Computed values

Co/Si-terminated CoSi₂(110) with adsorbed CH₃C(C)NH₂; RPBE//rev-vdW-DF2 (remark: the same calculation in rev-vdW-DF2 missed its lab check); formation energy (against CH4(g), NH3(g) and H2(g)) 3.89 eV
an interstitial N2 molecule in amorphous In2O3, at a site beside a void where it rests at charge 0 as an N2 molecule, with N bonded to no metal, and N bonded to In at 2.53 Å, In at 2.64 Å, Fermi level at the conduction band minimum, against N2 gas; DD-PBE0 (remark: a learned potential made the glass; not checked against measurements; without dispersion; one site in one model; includes a lasting rearrangement of the glass); formation energy (charge 0) 1.56 eV
CCHCHC/Rh(100); optB88-vdW//rev-vdW-DF2 (remark: the same calculation in rev-vdW-DF2 missed its lab check); formation energy (against CH4(g) and H2(g)) 3.71 eV
interstitial H near the interface of amorphous ZrO2 on amorphous Al2O3, 1.6 Å into the amorphous ZrO2 from interface 2, bonded to 1 O at charge +1, bonded to 2 Zr at charge -1, Fermi level at the VBM of amorphous ZrO2, against H2 molecules; HISS (remark: one site in one model; the H stays a proton, with its electrons on the stack's own atoms; not checked against measurements); formation energy (charge 0) 1.92 eV
C_i defect near the interface of nitrided SiO₂ on the (112̄0) face of 4H-SiC, 0.9 Å into the 4H-SiC from interface 2, bonded to 1 O at charge +2, bonded to 1 N + 3 Si at charge -2, Fermi level at the VBM of 4H-SiC, against graphite; HISS (remark: one site in one model; not converged with the cell's size; its depth differs with its charge; not checked against measurements); formation energy (charge +2) 3.29 eV
CH adsorbed on (112)-oriented, Si-terminated tetragonal WSi₂ after prior adsorption of 4.8 F atoms/nm², surface cell area 1.24 nm²; rev-vdW-DF2 (remark: this method missed its lab check on clean surfaces); formation energy (against CH4(g) and H2(g)) 0.83 eV
interstitial chlorine in amorphous indium zinc oxide (In:Zn = 1:5), at a site where it rests at charge -1 as a chloride ion, with Cl bonded to Zn at 2.44 Å, Zn at 2.57 Å, Zn at 2.76 Å, In at 2.76 Å, Fermi level at the conduction band minimum, against ½Cl2; DD-PBE0 (remark: a learned potential made the glass; not checked against measurements; one site in one model); formation energy (charge -1) -0.53 eV
O_i near the a-SiO₂/a-InGaZnO₄ interface, depth of 3.7 Å in amorphous InGaZnO₄ from interface 1, 1 O neighbor(s) in charge state +2, 2 Ga and 1 In neighbor(s) in charge state -2, EF = E_VBM of a-InGaZnO₄, referenced to molecular O₂; HISS (remark: one site in one model; includes a wider rearrangement of the stack; its depth differs with its charge; not checked against measurements); formation energy (charge +1) -0.50 eV
atomic O coadsorbed with 12.8 preadsorbed F atoms per nm² on Ir(211), surface cell area 1.09 nm²; RPBE//rev-vdW-DF2 (remark: the same calculation in rev-vdW-DF2 missed its lab check on clean surfaces; the layer rearranges into a higher form than its reference, and a lower one may exist); formation energy (against H2O(g) and H2(g)) 1.64 eV; change in adsorption energy from the clean surface (positive if weaker) 1.56 eV
interstitial oxygen in amorphous indium gallium oxide (In:Ga = 2:1), site whose q = 0 relaxed structure is a peroxide, cation distances 2.07 Å (Ga), 2.31 Å (In) and 2.55 Å (In) for one O, 2.14 and 2.19 Å (both In) for the other, n-type limit with EF at the CBM, ½O₂ reservoir; DD-PBE0 (remark: a learned potential made the glass; not checked against measurements, and a related check on crystals missed; a single hole may be bound too weakly; one site in one model); formation energy (charge -1) 0.20 eV
Zn substituting for Hf near the a-HfO₂/a-InGaZn₄O₇ interface, interface 2, 1.9 Å into amorphous HfO₂, O coordination 8, Fermi energy at the top of the a-InGaZn₄O₇ valence band, referenced to hcp Zn and hcp Hf; HISS (remark: one site in one model; a charge may be bound only by the small cell; a hybrid's energy for a metal is a doubtful reference; not checked against measurements); formation energy (charge -1) 12.17 eV
V_In near the interface of coherently strained In₀.₅Ga₀.₅As on InP(001), 8.1 Å into the In0.5Ga0.5As from interface 1, at a site bonded to 4 As, Fermi level at the VBM of In0.5Ga0.5As, against tetragonal In; HISS (remark: one site in one model; the defect moves or rebonds away from this site; not converged with the cell's size; a hybrid's energy for a metal is a doubtful reference; not checked against measurements); formation energy (charge +1) 3.34 eV
HCO on Ru(0001) with 1.9 preadsorbed MeCp ligands per nm², surface cell area 1.59 nm²; r2SCAN+rVV10//rev-vdW-DF2 (remark: the same calculation in rev-vdW-DF2 missed its lab check on clean surfaces; an adsorbed state may be short-lived); formation energy (against CH4(g), H2O(g) and H2(g)) 1.16 eV
interstitial fluorine in amorphous indium zinc oxide (In:Zn = 2:1), site where it relaxes to a fluoride ion in charge state -1, d(F–Zn) = 2.07, 2.49 Å, d(F–In) = 2.12 Å, EF = E_CBM, μ_F = ½E(F₂); r2SCAN meta-GGA (remark: a learned potential made the glass; not checked against measurements; one site in one model; includes a lasting rearrangement of the glass); formation energy (charge -1) -3.23 eV
Hf/N-terminated HfN(100) with adsorbed Hf(NH₃)Br₂; RPBE//rev-vdW-DF2 (remark: the same calculation in rev-vdW-DF2 missed its lab check); formation energy (against Hf(s), HBr(g), NH3(g) and H2(g)) -4.00 eV
vacant O site near the interface of the HfO₂/SiO₂ stack on the (001) face of Si, 0.4 Å into the amorphous SiO2 from interface 3, the second interface of SiO2 with HfO2, at a site bonded to 2 Hf + 1 Si, Fermi level at the VBM of Si, against O2 molecules; HISS (remark: one site in one model; not checked against measurements); formation energy (charge +1) 7.15 eV; formation energy (charge 0) 5.89 eV
a-In-Ga-Zn-O (In:Ga:Zn = 3:1:2) containing an F_i defect, at a site where it rests at charge -1 as a fluoride ion, with F bonded to In at 2.18 Å, Ga at 2.32 Å, In at 2.34 Å, Zn at 2.50 Å, Fermi level at the conduction band minimum, against ½F2; HSE06 (relaxed in HSE06) (remark: a learned potential made the glass; not checked against measurements; one site in one model); formation energy (charge -1) -2.77 eV
Si(CH3)2(OC(CH3)(CHC(CH3)(O))) adsorbed on Cu(111); r2SCAN+rVV10//rev-vdW-DF2 (remark: the same calculation in rev-vdW-DF2 missed its lab check); formation energy (against CH4(g), H2O(g), SiH4(g) and H2(g)) 4.73 eV
Cu(P(CH3)3) adsorbed on Al-terminated θ-CuAl2(001) precovered with 10.9 Al per nm², surface cell area 1.83 nm²; rev-vdW-DF2 (remark: this method missed its lab check on clean surfaces); formation energy (against Cu(s), CH4(g), PH3(g) and H2(g)) -0.42 eV
TaHCp2(NH) adsorbed on N-terminated ε-TaN(10-11); optB88-vdW//rev-vdW-DF2 (remark: the same calculation in rev-vdW-DF2 missed its lab check); formation energy (against Ta(s), CH4(g), NH3(g) and H2(g)) 6.02 eV
V_O defect in amorphous In-Ti oxide, In/Ti = 5/1, average over sites, Fermi energy at the conduction band bottom, with respect to ½O₂; r2SCAN meta-GGA (remark: a learned potential made the glass; not checked against measurements; single trapped electrons weren't searched, and may be lower in hybrids; some of its traps are shallow in r2SCAN, and may ionise in a larger cell); formation energy (charge 0) 3.66 eV
H interstitial close to the Ge(001)/Al₂O₃ interface, 0.7 Å into the amorphous Al2O3 from interface 1, the upper (001) face of Ge against Al2O3, bonded to 1 O at charge +1, bonded to 1 O at charge -1, Fermi level at the VBM of Ge, against H2 molecules; HISS (remark: one site in one model; its depth differs with its charge; not checked against measurements); formation energy (charge +1) -2.07 eV
CH₃CH(CH₂)CH₃ adsorbate on D0₂₃-type ZrAl₃(110), Al termination; rev-vdW-DF2 (remark: this method missed its lab check); formation energy (against CH4(g) and H2(g)) 2.01 eV
O vacancy near the interface of orthorhombic Hf₀.₅Zr₀.₅O₂(100) on amorphous Al₂O₃, 3.4 Å into the amorphous Al2O3 from interface 1, at a site bonded to 3 Al, Fermi level at the VBM of orthorhombic Hf0.5Zr0.5O2, against O2 molecules; HISS (remark: one site in one model; the defect moves or rebonds away from this site; a lower structure may be missing; not checked against measurements); formation energy (charge +2) -4.43 eV
interstitial oxygen close to the interface of o-Hf₀.₅Zr₀.₅O₂(100) with amorphous SiO₂, 5.6 Å into the orthorhombic Hf0.5Zr0.5O2 from interface 2, bonded to 2 Hf + 1 O at charge 0, bonded to 2 Hf + 1 Zr at charge -2, Fermi level at the VBM of orthorhombic Hf0.5Zr0.5O2, against O2 molecules; HISS (remark: one site in one model; not checked against measurements); formation energy (charge 0) 1.60 eV; formation energy (charge -1) 5.16 eV; formation energy (charge -2) 7.42 eV
atomic H adsorbed on Si-terminated NbSi2(10-12) precovered with 6.5 Br per nm², 1.53 nm² cell; optB88-vdW//rev-vdW-DF2 (remark: the same calculation in rev-vdW-DF2 missed its lab check on clean surfaces; the surface itself rearranges); formation energy (against H2(g)) -0.14 eV; change in adsorption energy from the clean surface (positive if weaker) 0.29 eV
Al(Me-amd)(C₂H₅)/RuAl(110) (Al/Ru termination), Me-amd: N,N'-dimethylacetamidinate; r2SCAN+rVV10//rev-vdW-DF2 (remark: the same calculation in rev-vdW-DF2 missed its lab check; the slab's lower magnetic state isn't used); formation energy (against Al(s), CH4(g), NH3(g) and H2(g)) 3.10 eV
S_O substitutional defect near the interface of amorphous HfO₂ on 1L WS₂, 3.0 Å into the amorphous HfO2 from interface 1, at a site bonded to 3 Hf, Fermi level at the VBM of monolayer WS2, against orthorhombic S8 and O2 molecules; r2SCAN+rVV10 (remark: one site in one model; not checked against measurements); formation energy (charge 0) 4.25 eV
interstitial O near the interface of amorphous HfO2 on amorphous Al2O3, 3.1 Å into the amorphous HfO2 from interface 1, bonded to 2 Hf + 1 O at charge +2, bonded to 3 Hf at charge -2, Fermi level at the VBM of amorphous HfO2, against O2 molecules; HISS (remark: one site in one model; includes a wider rearrangement of the stack; not checked against measurements); formation energy (charge -2) 4.69 eV
Al(N(CH3)2)(acac) adsorbed on Al-terminated Ni2Al3(10-11), acac: acetylacetonate; r2SCAN+rVV10//rev-vdW-DF2 (remark: the same calculation in rev-vdW-DF2 missed its lab check); formation energy (against Al(s), CH4(g), H2O(g), NH3(g) and H2(g)) 3.24 eV
H_i near the SiO₂/GaN interface, both polar faces of GaN, 4.8 Å into the GaN from interface 2, the N face, (000-1), of GaN against SiO2, bonded to 1 N at charge +1, bonded to 3 Ga at charge -1, Fermi level at the VBM of GaN, against H2 molecules; HISS (remark: one site in one model; not checked against measurements); formation energy (charge +1) -1.05 eV; formation energy (charge 0) 3.14 eV; formation energy (charge -1) 5.51 eV
Ni(CH2CHCH2)Cp adsorbed on Ni-terminated δ-Ni2Si(100) (axes b < a < c) precovered with 2.9 N(CH3)2 per nm², surface cell area 1.05 nm²; RPBE//rev-vdW-DF2 (remark: the same calculation in rev-vdW-DF2 missed its lab check on clean surfaces); formation energy (against Ni(CH2CHCH2)Cp(g)) 1.49 eV